We ran PBEsol on orthorhombic ordered Ta2Mo0.5W0.5Co5 (Fmmm) and found that its energy of formation is -0.15 eV per atom.

We ran PBEsol on LaAgGa2 (Cmcm) and found that its volume is 20.6 Å³ per atom.

We ran SG4 on the (010) surface of Pd2B (Pnnm) (5.1 Å film) and found that its work function is 4.60 eV.

When tetragonal Au8Sn (001) (I4/mmm) (8.2 Å film) is calculated with r2SCAN+SOC (remark: doubtful: it includes the strain energy of another functional's geometry), the surface energy is 0.95 J/m².

We ran r²SCAN on orthorhombic Sn2SbSe4 (Fdd2) and found that its volume is 28.6 Å³ per atom.

When trigonal Nb3V4Sn2 (P-3m1) is calculated with PBEsol, the energy of formation is -0.08 eV per atom.

We ran N12 on Mo at the W position in cubic TiTa6W (Pm-3) (1 in 4) (remark: doubtful: it includes the strain energy of another functional's geometry) and found that its substitution energy is -0.04 eV.

We ran WC on hexagonal BaHfAu2Ga2 (11-20) (P-6m2) (6.7 Å film) (remark: doubtful: it includes the strain energy of another functional's geometry) and found that its surface energy is 1.35 J/m².